{"compound": "K7BiTe2", "space_group": "Immm", "method": "r2SCAN+rVV10", "modulus of rigidity [GPa]": 8, "Young modulus [GPa]": 20}
{"compound": "Zn3(BO3)2", "space_group": "Pnnm", "method": "r²SCAN", "modulus of rigidity [GPa]": 56, "Young modulus [GPa]": 150}
{"compound": "TaW4", "space_group": "R-3m", "method": "r²SCAN", "modulus of rigidity [GPa]": 137, "Young modulus [GPa]": 356, "experiment": "Ta0.2W0.8 (alloy, Im-3m): Young's modulus = 321 GPa (polycrystal, powder metallurgy, read from smoothed curve)"}
{"compound": "half-Heusler MgPtSb", "space_group": "F-43m", "method": "r²SCAN", "modulus of rigidity [GPa]": 38, "Young modulus [GPa]": 102}
{"compound": "ThPa3NbV4Si3O28", "space_group": "P1", "method": "r2SCAN+U", "modulus of rigidity [GPa]": 24, "Young modulus [GPa]": 65}
{"compound": "Ca2PbO4", "space_group": "Pbam", "method": "r²SCAN", "modulus of rigidity [GPa]": 59, "Young modulus [GPa]": 152}
{"compound": "NaSc6OsI12", "space_group": "R-3", "method": "r²SCAN", "modulus of rigidity [GPa]": 11, "Young modulus [GPa]": 28}
{"compound": "LiAgAu2Ti2O6", "space_group": "C2/m", "method": "r²SCAN", "modulus of rigidity [GPa]": 47, "Young modulus [GPa]": 126}
{"compound": "BaBe13", "space_group": "Fm-3c", "method": "GGA-PBEsol", "modulus of rigidity [GPa]": 98, "Young modulus [GPa]": 218}
{"compound": "PdSbO4", "space_group": "P21212", "method": "r²SCAN", "modulus of rigidity [GPa]": 69, "Young modulus [GPa]": 185}
{"compound": "Mg6Cd2Ti4O7", "space_group": "P-3m1", "method": "r²SCAN", "modulus of rigidity [GPa]": 89, "Young modulus [GPa]": 220}
{"compound": "BaThS3", "space_group": "Pnma", "method": "r²SCAN", "modulus of rigidity [GPa]": 26, "Young modulus [GPa]": 68}
{"compound": "NaLa2FeO6", "space_group": "P21/c", "method": "r2SCAN+U", "modulus of rigidity [GPa]": 58, "Young modulus [GPa]": 147}
{"compound": "Mg2Al2Te2SeS2", "space_group": "P-3m1", "method": "r2SCAN+rVV10", "modulus of rigidity [GPa]": 21, "Young modulus [GPa]": 54}
{"compound": "Ca2YO3", "space_group": "I4/mmm", "method": "r2SCAN+rVV10", "modulus of rigidity [GPa]": 90, "Young modulus [GPa]": 222}
{"compound": "GaAsO3", "space_group": "P6322", "method": "r²SCAN", "modulus of rigidity [GPa]": 24, "Young modulus [GPa]": 60}